DFT results

tetragonal ZrRuPdSi2 [I-4m2] | PET-OMat-S (machine-learned potential) (remark: without LO-TO splitting) | highest phonon wavenumber at q = 0 (without LO–TO splitting): 529 cm^-1
hexagonal LaAg2 [P6/mmm], cell parameters taken from LaZn2 | GGA-PBEsol (remark: without LO-TO splitting) | highest phonon wavenumber at q = 0 (without LO–TO splitting): 190 cm^-1
ZnPb [Pmma] | BLYP (remark: without LO-TO splitting) | highest phonon wavenumber at q = 0 (without LO–TO splitting): 184 cm^-1
orthorhombic LiCuB2C2 [Imm2] | PET-OMAD-S (machine-learned potential) (remark: without LO-TO splitting) | highest phonon wavenumber at q = 0 (without LO–TO splitting): 1123 cm^-1